Simulation summary

formula & case & theory & remark & enthalpy relative to the separated reactants at 298 K [kJ mol⁻¹] \\
\hline
product complex of the gas-phase protolysis Ru(Me-amd)2(CO)2 + HCOOH → Ru(Me-amd)(HCOO)(CO)2 + HMe-amd & singlet; HMe-amd: N,N'-dimethylacetamidine, Me-amd: N,N'-dimethylacetamidinate & ωB97M-V//ωB97X-D3(BJ) & not checked against measurements & -109.7 \\
pre-reactive complex for gas-phase ligand exchange between TaH$_3$F$_2$ and BH$_3$ to form TaH$_4$F and BH$_2$F & 2S+1 = 1 & PW6B95-D3(BJ)//ωB97X-D3(BJ) & not checked against measurements & -197.6 \\